Computed values

With r2SCAN+rVV10, we obtain for Na2TeCl5 (Cmcm) a states at the Fermi level per eV per atom of its element (Te 5s) of 0.006, a states at the Fermi level per eV per atom of its element (Te 5p) of 0.30 and a states at the Fermi level per eV per atom of its element (Cl 3p) of 0.037. Calculations on SrRhAs2 (Cmcm) with r2SCAN meta-GGA yield a states at the Fermi level per eV per atom of its element (Sr 4d) of 0.24, a states at the Fermi level per eV per atom of its element (Rh 4d) of 0.82, a states at the Fermi level per eV per atom of its element (As 4s) of 0.084 and a states at the Fermi level per eV per atom of its element (As 4p) of 0.42.